First-principles data

* MnHf(SO4)3 (space group R3c, #161): r2SCAN+U and HSE06 elastic constant (C11) 89.9 GPa, elastic constant (C12) 38.8 GPa, elastic constant (C13) 75.2 GPa, elastic constant (C33) 110 GPa, elastic constant (C44) 50.8 GPa, elastic constant (C14) -14.9 GPa
* CaSc2HfO6 (space group R3, #146): DFT (r2SCAN) elastic constant (C15) 8.5 GPa
* BaZnTe2O7 (space group Ama2): DFT (r2SCAN) elastic constant (C44) 28.0 GPa, elastic constant (C55) 38.0 GPa, elastic constant (C66) 30.6 GPa
* CrSnMoO6 (space group P42nm, #102): r2SCAN+U and HSE06 elastic constant (C11) 293 GPa, elastic constant (C12) 197 GPa, elastic constant (C13) 163 GPa, elastic constant (C33) 454 GPa, elastic constant (C44) 118 GPa, elastic constant (C66) 217 GPa
* Cu2ZnGeTe2S2 (space group C2, #5): DFT (r2SCAN) elastic constant (C11) 107 GPa, elastic constant (C12) 54.3 GPa, elastic constant (C13) 40.0 GPa, elastic constant (C22) 91.5 GPa, elastic constant (C23) 52.6 GPa, elastic constant (C33) 105 GPa
* POF (space group P21): r2SCAN+rVV10 and r2SCAN elastic constant (C46) 5.5 GPa
* Cd2Si2AsP3 (space group C2): DFT (r2SCAN) elastic constant (C11) 130 GPa, elastic constant (C12) 61.9 GPa, elastic constant (C13) 42.2 GPa, elastic constant (C22) 121 GPa, elastic constant (C23) 58.1 GPa, elastic constant (C33) 138 GPa
* rhombohedral CsGeBr3 (space group R3m): r2SCAN+rVV10 and r2SCAN elastic constant (C11) 29.1 GPa, elastic constant (C12) 7.7 GPa, elastic constant (C13) 9.6 GPa, elastic constant (C33) 20.6 GPa, elastic constant (C44) 12.3 GPa, elastic constant (C14) 4.2 GPa